First-principles data

[HSE06 on r2SCAN geometries] amorphous InGaZnO4 (cooled at 270 K/ps), Ga atom (bonded to 5 O at 1.87 to 2.03 Å), defect-free, quenched sample 1 (remark: such values missed their lab check; a learned potential made the glass): C_Q (e²qQ/h) of ⁷¹Ga = 12.8 MHz
[HISS] one added water molecule (whole or as two hydroxyls) in amorphous In-Zn oxide (In:Zn = 5:1), at a site beside a void where it rests at charge 0 as two hydroxyls, with O bonded to In at 2.23 Å, In at 2.32 Å, In at 2.50 Å, and O bonded to In at 2.14 Å, In at 2.31 Å, In at 2.41 Å, Fermi level at the conduction band minimum, against water vapour (remark: a learned potential made the glass; not checked against measurements, and a related check on crystals missed; without dispersion; one site in one model): formation energy in charge state 0 = -1.13 eV
[optB88-vdW//r2SCAN+rVV10] a-Si3N4 slab terminated by NH2 (4.3 nm⁻²) and NH (4.3 nm⁻²), reaction [C5H7O2]* + HfI4 → I* + [C5H7O2]HfI3 at a full inhibitor layer of acetylacetone (enol) (bound by Hacac + NH2* → C5H7O2* + NH3; 3.4 per nm²), in-plane cell area 1.16 nm² (remark: not checked against measurements; a higher saddle may lie on the way; its edge-sharing tetrahedra may be unusually reactive; one patch of a glass that a learned potential made; the slab has a lower form): transition-state energy referenced to the reactants at infinite separation = 2.22 eV, activation barrier from the adsorbed state = 3.78 eV
[DFT-LDA] tetragonal P42/nmc Hf0.5Zr0.5O2 with La substituting 12.5% of the cation sites and charge-compensating vacancies on 3.12% of the O sites, polar-phase (111) in-plane lattice, ε∥ = +2%, this phase in its lowest-energy epitaxial orientation, single quasirandom Hf14Zr14La4O62 supercell (remark: not checked against measurements; the tetragonal cell is distorted, and is tetragonal only on average): mean optical dielectric constant = 5.23
[DFT-LDA] Na-Ga co-doped wurtzite ZnO with 16.7% Na and 16.7% Ga on the cation sites, unstressed single-domain crystal, disorder represented by a single Zn32Na8Ga8O48 quasirandom cell (remark: not checked against measurements; the gap is narrow, which makes responses unsure): second-order elastic constant C11 = 181 GPa, second-order elastic constant C12 = 109 GPa, second-order elastic constant C13 = 97 GPa, second-order elastic constant C33 = 177 GPa, second-order elastic constant C44 = 35 GPa
[r2SCAN+rVV10] a free-standing (100) film of 6 cation layers cut from rutile (P42/mnm) SnO2, 2×1 cell, with 1 × (O replaced by 2 Cl) on each face per 30 Å² cell (remark: not checked against measurements): average bond length of 3-fold coordinated surface O = 2.08 Å, Bader partial charge averaged over surface oxygen atoms bridging 3 cations = -1.27 e
[HISS] N on O's site in amorphous In-Ga-Zn oxide (In:Ga:Zn = 1:3:2), at an O site originally bonded to Ga at 1.85 Å, Ga at 1.87 Å, Ga at 1.89 Å (remark: a learned potential made the glass; not checked against measurements, and a related check on crystals missed; one site in one model): trap depth Ec − Et (+/-) = 1.82 eV, trap level Et − Ev (+/-) = 1.86 eV
[r2SCAN on HSE06 geometries] 3C-SiC (F-43m), interstitial Si, 3C polytype, charge +1, spin 1/2, about Cs symmetry, nucleus: C with 4 Si at 1.85 to 1.90 Å, 4.25 Å from the atom with the most spin, mean of 2 alike (remark: this charge is never the stable one; the state is in doubt; in a test radical the isotropic part was over 25% off the all-electron value): A_iso(¹³C) = 33.4 MHz, b(¹³C) (where A∥ = a + 2b) = 1.92 MHz
[HSE06 on r2SCAN geometries] amorphous gallium-zinc oxide (5:1 Ga:Zn), O atom (bonded to 2 Ga; 3.23 Å from the defect) at an O vacancy holding one H (charge +1; as H on metal; the missing O was bonded to 3 Ga; nearest metals Ga at 1.7 Å, Ga at 1.8 Å, Ga at 2.2 Å, Ga at 3.5 Å and Ga at 3.5 Å) (remark: such values missed their lab check; a learned potential made the glass): C_Q(¹⁷O) = -5.48 MHz
[rev-vdW-DF2] Si-terminated C54 TiSi2(111) slab with Ru substituted at one Si site 3.1 Å below the surface, unit cell with a < b < c (remark: this method missed its lab check on pure metals; the clean surface is partly reconstructed): substitution energy of Ru for Si relative to bulk Ru and bulk Si = 0.71 eV, segregation energy relative to the equivalent site 4.4 Å below the surface (negative if this site is favored) = -0.39 eV
[DFT-LDA] Ab Bc-stacked BN bilayer at 0° twist, 2 GPa out-of-plane compression, bottom-to-top site notation, anions capitalized (remark: not checked against measurements): interlayer distance between facing atomic planes = 3.066 Å, potential step ΔV (upper minus lower vacuum) = 220.6 mV, interlayer shear mode (SM) frequency for rigid layers = 47.3 cm^-1, LB mode frequency (rigid-layer approximation) = 112.5 cm^-1, mean on-site electrostatic potential of the top layer with respect to that of the bottom layer = 214.4 mV
[vdW-DF2] SiH3 adsorbate on the clean (111) surface of iridium, coverage 0.98 per nm², reacted: split into SiH (on Ir) and 2 × H (on Ir), 2 Si-H bonds opened (remark: the same calculation in r2SCAN+rVV10 missed its lab check; other products may be lower): energy change on reactive adsorption of the gas-phase molecule (negative if exothermic) = -3.39 eV